compound & space group & case & method & remark & defect formation energy [eV] \\
\hline
orthorhombic SnBa$_3$O & Imma, no. 74 & V$_{\mathrm{O}}^{0}$, 30-atom supercell, elemental reference states & r2SCAN+rVV10 & - & 6.7 \\
In4N3P & P3m1 & neutral P vacancy, 32-atom cell, from the pure elements & r2SCAN+SOC & doubtful: it includes the strain energy of another functional's geometry & 0.5 \\
trigonal WHf$_2$Si$_3$C$_6$ & P3m1, no. 156 & V$_{\mathrm{C}}^{0}$ (site 3 of 6), 36-atom supercell, elemental reference states & GGA-PBEsol & - & 1.4 \\
TaMo4N5 & Amm2 & neutral Mo vacancy (site 4 of 4), 50-atom cell, from the pure elements & r²SCAN & - & -0.7 \\
rhombohedral Ga$_7$P$_6$As & R3, no. 146 & V$_{\mathrm{Ga}}^{0}$ (site 2 of 3), 28-atom supercell, elemental reference states & r²SCAN & - & 4.7 \\
monoclinic Ga$_6$P$_3$As$_2$Sb & Pm, no. 6 & V$_{\mathrm{P}}^{0}$ (site 2 of 3), 24-atom supercell, elemental reference states & MACE-MPA-0 (machine-learned potential) & - & 2.3 \\
rhombohedral Cu$_3$Au$_2$ & R$\bar{3}$m, no. 166 & V$_{\mathrm{Au}}^{0}$, Cu-rich environment, 35 atoms per supercell & r²SCAN & - & 1.4 \\
orthorhombic ReW$_2$NbSe$_8$ & Imm2, no. 44 & F$_{\mathrm{i}}^{0}$, 24-atom supercell, elemental reference states & rev-vdW-DF2 & doubtful: it includes the strain energy of another functional's geometry & -0.1 \\
cubic Sr$_4$Sb$_3$ & I$\bar{4}$3d, no. 220 & V$_{\mathrm{Sb}}^{0}$, Sr-rich environment, 28 atoms per supercell & PBEsol+D3(BJ) & doubtful: it includes the strain energy of another functional's geometry & -1.6 \\
rhombohedral ordered ZnS$_{0.125}$Te$_{0.875}$ & R3m, no. 160 & V$_{\mathrm{Te}}^{0}$ (site 4 of 7), 48-atom supercell, elemental reference states & LDA & doubtful: it includes the strain energy of another functional's geometry & 3.9 \\
trigonal Pt$_2$Ti$_2$SSe$_7$ & P3m1, no. 156 & V$_{\mathrm{Pt}}^{0}$ (site 2 of 2), 36-atom supercell, elemental reference states & rVV10 & - & 3.0 \\
trigonal Sn$_6$InCu$_3$Au$_2$ & P$\bar{3}$m1, no. 164 & V$_{\mathrm{Cu}}^{0}$ (next to 2 Au and 6 Sn), 36-atom supercell, elemental reference states & GGA-PBEsol & - & 0.2 \\
GaAl2PSb2 & P3m1 & neutral Ga interstitial, 54-atom cell, from the pure elements & r2SCAN+SOC & doubtful: it includes the strain energy of another functional's geometry & 1.8 \\
tetragonal Ni$_5$Pd$_2$Fe & I4/mmm, no. 139 & V$_{\mathrm{Fe}}^{0}$, 32-atom supercell, elemental reference states & r²SCAN & - & 2.4 \\
tetragonal SnTi$_8$ & I4/mmm, no. 139 & V$_{\mathrm{Ti}}^{0}$ (next to 2 Sn and 10 Ti), Ti-rich environment, 27 atoms per supercell & PET-MAD-S 1.6 (machine-learned potential) & - & 1.7 \\
monoclinic ordered In$_{0.75}$Al$_{0.25}$N & Pc, no. 7 & V$_{\mathrm{N}}^{0}$ (site 2 of 4), 32-atom supercell, elemental reference states & r²SCAN & - & 2.3 \\
rhombohedral In$_8$PAs$_3$Sb$_4$ & R3m, no. 160 & Sb$_{\mathrm{As}}^{0}$ (site 2 of 3), 48-atom supercell, elemental reference states & MS1 & doubtful: it includes the strain energy of another functional's geometry & 0.3 \\
Mg4RhGa & I4/mcm & neutral Rh vacancy, 24-atom cell, from the pure elements & mBEEF & doubtful: it includes the strain energy of another functional's geometry & 2.5 \\
cubic AlOsMoLi & F$\bar{4}$3m, no. 216 & Mo$_{\mathrm{Os}}^{0}$, 32-atom supercell, elemental reference states & r²SCAN & - & 2.0 \\
hexagonal Nb$_3$Ti$_2$CN$_4$ & P$\bar{6}$m2, no. 187 & N$_{\mathrm{C}}^{0}$, 40-atom supercell, elemental reference states & GGA-PBEsol & - & -2.7 \\
In$_2$BiSbTe$_6$ & - & In$_{\mathrm{Te}}^{0}$ (site 4 of 6) in a sheet, 20-atom supercell, elemental reference states & HSE06 & doubtful: it includes the strain energy of another functional's geometry & 1.7 \\
tetragonal ScAsSe & I4/mmm, no. 139 & C$_{\mathrm{i}}^{0}$, 30-atom supercell, elemental reference states & HSE06 & doubtful: it includes the strain energy of another functional's geometry & 4.0 \\
CrPt2Al & P4/mmm & neutral Cr vacancy, 32-atom cell, from the pure elements & r²SCAN & - & 1.0 \\
hexagonal Ti$_5$Si$_3$N & P6$_3$/mcm, no. 193 & O$_{\mathrm{i}}^{0}$, 36-atom supercell, elemental reference states & HSE06 & doubtful: it includes the strain energy of another functional's geometry & -1.8 \\